Calculated properties

crystal  system  theory  remark  result
amorphous InGaZnO4 (cooled at 3 K/ps)  H atom (neighbours In at 1.77 Å (which has 3 O), Ga at 1.94 Å (4 O); nearest O at 2.30 and 2.65 Å) at an O vacancy with one H 2.5 Å away (charge 0; as H on metal; the missing O was bonded to 3 In; the metals nearest to the vacant site are In at 2.1 Å, In at 2.1 Å, In at 2.2 Å, Zn at 2.9 Å and Ga at 3.5 Å)  DFT-r2SCAN  a learned potential made the glass; it may ionize in a larger cell; this form is never the stable one in HSE06  local s spin magnetization inside the PAW sphere 0.028 electrons
amorphous Ga-Zn oxide (Ga:Zn = 1:5)  Ga atom (neighbours O at 1.83, 1.89 and 1.89 Å; nearest metal Zn at 2.73 Å; 1.82 Å from the defect) with the most spin in its sphere at an O vacancy holding one H (charge 0; as H on metal; the missing O was bonded to 2 Ga and 1 Zn; nearest metals Ga at 1.8 Å, Ga at 1.8 Å, Zn at 1.9 Å, Zn at 3.3 Å and Zn at 3.4 Å)  LAK on r²SCAN geometries  a learned potential made the glass; it may ionize in a larger cell; this form is never the stable one in HSE06  local s spin magnetization inside the PAW sphere 0.158 electrons; on-site p spin magnetisation within the PAW radius 0.131 electrons; l = 2 spin population in the atom's PAW augmentation sphere -0.003 electrons
amorphous In-Ga-Zn-O (In:Ga:Zn = 1:1:4)  H atom (neighbours Zn at 1.60 Å (which has 3 O), Zn at 1.89 Å (4 O); nearest O at 2.78 and 2.78 Å) at an O vacancy holding one H (charge 0; as H on metal; the missing O was bonded to 1 Ga and 2 Zn; nearest metals Zn at 1.7 Å, Ga at 1.8 Å, Zn at 2.1 Å, Zn at 3.1 Å and Zn at 3.2 Å)  DFT-r2SCAN  a learned potential made the glass; it may ionize in a larger cell; this form is never the stable one in HSE06  local s spin magnetization inside the PAW sphere 0.038 electrons